{"formula": "TiN(111), with a full layer of O in the places of the next N, and H on one O in three", "case": "surface O atom (bonded to 3 Ti; 0.1 Å below the adsorbate-free surface's top heavy atom) beside reacted CF2 (turned into CHF2 (with H from the slab, on O)), coverage 1.08 per nm²", "xc": "r²SCAN+rVV10", "remark": "an idealized termination; other products may be lower", "O-Ti bond length (min) [Å]": 1.95, "largest bonded O–Ti distance [Å]": 1.98}